Computed values

Cu3Pb (P-6m2) was studied in MACE-MPA-0 (machine-learned potential) (remark: without LO-TO splitting), where its highest optical phonon frequency at Γ equals 189 1/cm.